Calculations on a Cd-for-Ni substitution in cubic Ni$_{2}$SiO$_{4}$ (space group Fd$\bar{3}$m, #227) (1 in 8) with r2SCAN+rVV10 yield a cell spin magnetic moment of 14 μB and a largest single-site spin moment (m$_{max}$) of 1.667 μB.
Calculations on a neutral Nb monovacancy in monoclinic NbSeBr$_{3}$ (space group P2/c, #13) (40-atom cell) with rVV10 yield a cell spin magnetic moment of 1 μB and a largest single-site spin moment (m$_{max}$) of 0.315 μB.
Calculations on a P-for-Mo substitution (4-fold site) in β′-MoO$_{3}$ (1 in 8) with DFT-LDA yield a cell spin magnetic moment of 1 μB and a largest single-site spin moment (m$_{max}$) of 0.429 μB.
With DFT (PBEsol), we obtain for a neutral Sc monovacancy (12-fold site) in monoclinic Sc$_{5}$NCl$_{8}$ (space group C2/m, #12) (28-atom cell) (remark: doubtful) a cell spin magnetic moment of 0.364 μB and a largest single-site spin moment (m$_{max}$) of 0.034 μB.
Calculations on a neutral Li interstitial in Be2HgZnS4 (space group Cm) (32-atom cell) with DFT (r2SCAN) yield a cell spin magnetic moment of 1 μB and a largest single-site spin moment (m$_{max}$) of 0.188 μB.
With DFT (PBEsol), we obtain for In substituting for Zn (site 1 of 2) in Zn3V2O8 (space group Cmce) (1 in 6) a cell spin magnetic moment of 0.997 μB and a largest single-site spin moment (m$_{max}$) of 0.255 μB.
Calculations on a N-for-S substitution (site 2 of 3) in a sheet of ordered SnS$_{1.2}$Se$_{0.8}$ (1 in 12) with r2SCAN+rVV10 yield a cell spin magnetic moment of 1 μB and a largest single-site spin moment (m$_{max}$) of 0.763 μB.
With DFT (r2SCAN), we obtain for an In-for-P substitution in orthorhombic Mg$_{2}$PN$_{3}$ (space group Cmc2$_{1}$, #36) (1 in 8) a cell spin magnetic moment of 2 μB and a largest single-site spin moment (m$_{max}$) of 0.523 μB.